Simulation summary

According to AM05, zinc blende CdSe has a G_VRH of 15.98 GPa, a Young's modulus (Voigt–Reuss–Hill average) of 43.23 GPa, an elastic constant C11 of 61.20 GPa, an elastic constant C12 of 42.73 GPa and an elastic constant C44 of 23.08 GPa. When CdSe (F-43m) is measured, the Young's modulus is 53 GPa (film, on GaSb (211)B substrate, nanoindentation). When CdSe (P63mc) is measured, the shear modulus is 15 GPa (polycrystal, 298 K).
At the PBEsol level, wurtzite GaAs in P63mc shows a G_VRH of 42.61 GPa, a Young's modulus (Voigt–Reuss–Hill average) of 106.1 GPa, an elastic constant C11 of 132.3 GPa, an elastic constant C12 of 44.88 GPa and an elastic constant C13 of 29.07 GPa. Experimentally, GaAs (F-43m) has a Young's modulus of 119 GPa (single crystal). Experimentally, GaAs (phase not stated) has a shear modulus of 46.6 GPa (isotropic average).
At the SevenNet-0 (machine-learned potential) level, trigonal AlBNAs in No. 156 shows a G_VRH of 48.63 GPa, a Young's modulus (Voigt–Reuss–Hill average) of 130.8 GPa, an elastic constant C11 of 203.2 GPa, an elastic constant C12 of 90.88 GPa, an elastic constant C13 of 102.9 GPa and an elastic constant C33 of 292.6 GPa.
According to PBE+U+D3(BJ), AgCu3O2 in R-3m has a G_VRH of 7.86 GPa, a Young's modulus (Voigt–Reuss–Hill average) of 22.85 GPa, an elastic constant C11 of 92.04 GPa, an elastic constant C12 of 65.95 GPa and an elastic constant C13 of 93.43 GPa.
According to PET-OMAD-S (machine-learned potential), WVSi2 in Pmm2 has a G_VRH of 60.03 GPa, a Young's modulus (Voigt–Reuss–Hill average) of 163.8 GPa, a VRH Poisson's ratio of 0.364, a speed of sound (longitudinal, polycrystalline) of 5.654 km s⁻¹, a shear sound speed (polycrystalline) of 2.614 km s⁻¹ and a Θ_D (elastic) of 365.9 K.
According to PET-OMat-S (machine-learned potential), rhombohedral Ge7Si3 in No. 160 has a G_VRH of 48.73 GPa and a Young's modulus (Voigt–Reuss–Hill average) of 117.0 GPa.
At the PET-OMat-S (machine-learned potential) level, trigonal SnSi4C5 in No. 156 shows a G_VRH of 152.2 GPa, a Young's modulus (Voigt–Reuss–Hill average) of 355.9 GPa, an elastic constant C11 of 390.6 GPa, an elastic constant C12 of 81.76 GPa, an elastic constant C13 of 49.85 GPa and an elastic constant C33 of 469.9 GPa.
According to MACE-MPA-0 (machine-learned potential), TiS2 in I-42d has a G_VRH of 8.87 GPa, a Young's modulus (Voigt–Reuss–Hill average) of 21.78 GPa, an elastic constant C11 of 22.75 GPa, an elastic constant C12 of 2.47 GPa, an elastic constant C13 of 10.78 GPa and an elastic constant C33 of 33.72 GPa.
According to SevenNet-l3i5 (machine-learned potential), trigonal Ba3Zr2SnO9 in No. 164 has a G_VRH of 87.97 GPa, a Young's modulus (Voigt–Reuss–Hill average) of 220.3 GPa, an elastic constant C11 of 262.7 GPa, an elastic constant C12 of 88.48 GPa, an elastic constant C13 of 93.33 GPa and an elastic constant C33 of 258.6 GPa.
At the r2SCAN+D3(BJ)-ATM level, alpha-MgCl2 in R-3m shows a G_VRH of 13.27 GPa, a Young's modulus (Voigt–Reuss–Hill average) of 33.29 GPa, an elastic constant C11 of 76.31 GPa, an elastic constant C12 of 18.96 GPa and an elastic constant C13 of 7.10 GPa.
At the SevenNet-0 (machine-learned potential) level, tetragonal Ba2LiScO4 in No. 123 shows a G_VRH of 38.57 GPa, a Young's modulus (Voigt–Reuss–Hill average) of 97.16 GPa, an elastic constant C11 of 161.5 GPa, an elastic constant C12 of 41.86 GPa, an elastic constant C13 of 26.86 GPa and an elastic constant C33 of 107.5 GPa.
At the PET-MAD-S 1.6 (machine-learned potential) level, InBAsSb in R3m shows a G_VRH of 41.82 GPa, a Young's modulus (Voigt–Reuss–Hill average) of 103.6 GPa, an elastic constant C11 of 116.5 GPa, an elastic constant C12 of 31.74 GPa, an elastic constant C13 of 34.92 GPa and an elastic constant C33 of 167.2 GPa.
According to SevenNet-0 (machine-learned potential), tetragonal Pb2HfTiO6 in No. 99 has a G_VRH of 42.98 GPa, a Young's modulus (Voigt–Reuss–Hill average) of 112.7 GPa, an E − E(Pmm2) of -6.82 meV/atom, a VRH Poisson's ratio of 0.311, a speed of sound (longitudinal, polycrystalline) of 4.221 km s⁻¹ and a shear sound speed (polycrystalline) of 2.208 km s⁻¹.
According to PBE, zinc-blende BeS in F-43m has a G_VRH of 66.57 GPa, a Young's modulus (Voigt–Reuss–Hill average) of 161.3 GPa, an elastic constant C11 of 157.7 GPa, an elastic constant C12 of 60.91 GPa and an elastic constant C44 of 82.44 GPa.
According to MACE-MPA-0 (machine-learned potential), orthorhombic AgAu2Sn in No. 25 has a G_VRH of 11.03 GPa and a Young's modulus (Voigt–Reuss–Hill average) of 31.66 GPa.
According to PET-OMAD-S (machine-learned potential), trigonal InGaAs2 in No. 156 has a G_VRH of 29.13 GPa, a Young's modulus (Voigt–Reuss–Hill average) of 74.89 GPa, an elastic constant C11 of 98.16 GPa, an elastic constant C12 of 42.73 GPa, an elastic constant C13 of 30.66 GPa and an elastic constant C33 of 119.2 GPa.